Computed values

Within DFT (r2SCAN), TiGe$_{7}$O$_{16}$ [No. 3] is found to have a bulk modulus of 258 GPa.

Within DFT (r2SCAN), Ta2W3Si10 [C2/m] is found to have a bulk modulus of 216 GPa.